DFT results

We ran r2SCAN on SnIn (#59) and found that its density of electronic states g(E) within roughly 0.2 eV on either side of the Fermi level is 0.446 states/eV per atom and its average v_F is 11.26 10⁵ m/s. When a neutral Co antisite on the Ti site (next to 4 Co, 1 Rh and 9 Ti) in CoRhTi₄ (#123) (24-atom cell, chemical potentials of the pure elements) is calculated with PBEsol, the formation enthalpy is 1.02 eV. When the (100) surface of Pb7S5Se2 (P-1) (8.2 Å film) is calculated with HSE06, the computed band gap is 1.72 eV. We ran PBEsol on a neutral Pu vacancy in PuH2 (Fm-3m) (24-atom cell) (remark: not the ground state) and found that its average outward relaxation of the first-neighbor shell around the defect is 0.141 angstrom and its maximum change in position of a host atom is 0.141 angstrom.